Computed values

Formula	Symmetry	Theory	Remark	Result
TiVO<sub>4</sub>	Cmmm	r2SCAN+U shifted to the HSE06 gap	-	calculated offset of the absorption onset above the band gap 0.43 eV; photon energy hν at the 10 per micron onset of direct absorption 3.93 eV; direct-transition absorption coefficient α(589 nm) 0.00 per μm; ideal solar cell efficiency for a 0.5 μm thick absorber with direct absorption only 6.3 %
CsK<sub>3</sub>Ag<sub>2</sub>As<sub>2</sub>	Pm	r2SCAN with spin–orbit coupling	-	r2SCAN band gap with spin-orbit coupling 1.33 eV
LaAuIn<sub>6</sub>	P4/mmm	DFT (r2SCAN)	-	average Bader volume of La 27.9 Å^3; average Bader volume of Au 26.1 Å^3; average Bader volume of In 25.9 Å^3
Cr5Mn	Cmmm	DFT (r2SCAN)	metallic, and in good metals electrons carry most of the heat	bulk/shear modulus ratio 0.91; P-wave velocity V<sub>P</sub> 5.39 km/s; transverse elastic wave velocity v<sub>t</sub> 3.60 km/s; average sound velocity 3.94 km/s; Debye temperature θ<sub>D</sub> 494 K; minimum lattice thermal conductivity 1.2 W/m-K
Ba4Cu3TiO9	Pm-3n	hybrid DFT (HSE06)	-	magnitude of the largest Cu magnetic moment within atomic spheres 0.66 Bohr magnetons
YSc2Rh3	P4/mmm	DFT (r2SCAN)	-	formation energy from the elements -1.0 eV/atom
Co<sub>5</sub>GaAl<sub>4</sub>	P4/mmm	DFT (r2SCAN)	-	net spin moment 0.0 μ_B/atom
Ge<sub>2</sub>Hf<sub>2</sub>PdZn	No. 26	DFT (r2SCAN)	-	C<sub>abs</sub>/V of a small sphere in water (400–700 nm) 13 μm²/μm³; C<sub>abs</sub>/V of a small sphere in water (700–1350 nm) 5.0 μm²/μm³
Na2YRhO4	P2/m	DFT (r2SCAN)	-	distance to the convex hull 53 meV/atom; cohesive energy 5.03 eV/atom; crystallographic density D<sub>x</sub> 5.20 g/cm3
SrZnPF	P4/nmm	DFT (r2SCAN)	-	calculated band gap 1.2 eV
C<sub>11</sub>H<sub>12</sub>O<sub>6</sub>	P-1	r2SCAN+rVV10	-	stiffness coefficient c<sub>45</sub> -4.1 GPa; stiffness coefficient c<sub>46</sub> -2.3 GPa; stiffness coefficient c<sub>56</sub> 3.9 GPa
8-MnP4	C2/c	DFT (r2SCAN)	-	net spin moment 0.0 μ_B/atom